DFT results

Task: estimate the a learned potential, harmonic, on a structure that the potential relaxed and DFT didn't result for CaSr2As2 (P21/m).
Answer: wavenumber of the lowest-lying q = 0 optical phonon computed with an ML potential (negative for an unstable mode) 65 1/cm, ω_max(Γ) (MLIP, no LO-TO splitting) 222 1/cm, phonon ω_min over cell-doubling q (ML potential, < 0 if imaginary) -8 1/cm and highest phonon frequency from a machine-learned interatomic potential 236 1/cm

Task: estimate the PET-MAD, harmonic (on a structure that the potential relaxed and DFT didn't) result for K7Rb2Cl9 (Amm2).
Answer: wavenumber of the lowest-lying q = 0 optical phonon computed with an ML potential (negative for an unstable mode) 21 1/cm, ω_max(Γ) (MLIP, no LO-TO splitting) 184 1/cm, phonon ω_min over cell-doubling q (ML potential, < 0 if imaginary) 1 1/cm, wavenumber of the largest imaginary mode from a machine-learned force field (written as negative, 0 if absent) 0 1/cm, highest phonon frequency from a machine-learned interatomic potential 199 1/cm and first moment of the normalised phonon DOS from a machine-learned potential 112 1/cm

Q: What does PET-MAD, harmonic (on a structure that the potential relaxed and DFT didn't) give for NbNaO2 (P63/mmc)?
A: The wavenumber of the lowest-lying q = 0 optical phonon computed with an ML potential (negative for an unstable mode) is 39 1/cm, the ω_max(Γ) (MLIP, no LO-TO splitting) is 656 1/cm, the phonon ω_min over cell-doubling q (ML potential, < 0 if imaginary) is 23 1/cm, the wavenumber of the largest imaginary mode from a machine-learned force field (written as negative, 0 if absent) is 0 1/cm, the highest phonon frequency from a machine-learned interatomic potential is 656 1/cm and the first moment of the normalised phonon DOS from a machine-learned potential is 346 1/cm.

Task: estimate the a learned potential, harmonic, on a structure that the potential relaxed and DFT didn't result for Fe2SrO4 (P-31m).
Answer: wavenumber of the lowest-lying q = 0 optical phonon computed with an ML potential (negative for an unstable mode) -79 1/cm, ω_max(Γ) (MLIP, no LO-TO splitting) 849 1/cm, phonon ω_min over cell-doubling q (ML potential, < 0 if imaginary) -74 1/cm, wavenumber of the largest imaginary mode from a machine-learned force field (written as negative, 0 if absent) -79 1/cm and highest phonon frequency from a machine-learned interatomic potential 867 1/cm

Task: estimate the PET-OMat, harmonic, on a structure that the potential relaxed and DFT didn't result for Cr5Eu2O10 (P-1).
Answer: wavenumber of the lowest-lying q = 0 optical phonon computed with an ML potential (negative for an unstable mode) 80 1/cm, ω_max(Γ) (MLIP, no LO-TO splitting) 576 1/cm, phonon ω_min over cell-doubling q (ML potential, < 0 if imaginary) 40 1/cm, wavenumber of the largest imaginary mode from a machine-learned force field (written as negative, 0 if absent) 0 1/cm, highest phonon frequency from a machine-learned interatomic potential 604 1/cm and first moment of the normalised phonon DOS from a machine-learned potential 358 1/cm

Q: What does PET-MAD, harmonic (on a structure that the potential relaxed and DFT didn't) give for NbSeCl (P-3m1)?
A: The wavenumber of the lowest-lying q = 0 optical phonon computed with an ML potential (negative for an unstable mode) is 6 1/cm, the ω_max(Γ) (MLIP, no LO-TO splitting) is 362 1/cm, the phonon ω_min over cell-doubling q (ML potential, < 0 if imaginary) is 2 1/cm, the wavenumber of the largest imaginary mode from a machine-learned force field (written as negative, 0 if absent) is 0 1/cm, the highest phonon frequency from a machine-learned interatomic potential is 362 1/cm and the first moment of the normalised phonon DOS from a machine-learned potential is 203 1/cm.

Q: What does PET-MAD, harmonic (on a structure that the potential relaxed and DFT didn't) give for MoN (R3m)?
A: The wavenumber of the lowest-lying q = 0 optical phonon computed with an ML potential (negative for an unstable mode) is 51 1/cm, the ω_max(Γ) (MLIP, no LO-TO splitting) is 557 1/cm, the phonon ω_min over cell-doubling q (ML potential, < 0 if imaginary) is -196 1/cm, the wavenumber of the largest imaginary mode from a machine-learned force field (written as negative, 0 if absent) is -196 1/cm and the highest phonon frequency from a machine-learned interatomic potential is 566 1/cm.

Q: What does PET-MAD, harmonic (on a structure that the potential relaxed and DFT didn't) give for Ga4Ti3 (I4/mmm)?
A: The wavenumber of the lowest-lying q = 0 optical phonon computed with an ML potential (negative for an unstable mode) is 65 1/cm, the ω_max(Γ) (MLIP, no LO-TO splitting) is 336 1/cm, the phonon ω_min over cell-doubling q (ML potential, < 0 if imaginary) is 57 1/cm, the wavenumber of the largest imaginary mode from a machine-learned force field (written as negative, 0 if absent) is 0 1/cm, the highest phonon frequency from a machine-learned interatomic potential is 336 1/cm and the first moment of the normalised phonon DOS from a machine-learned potential is 180 1/cm.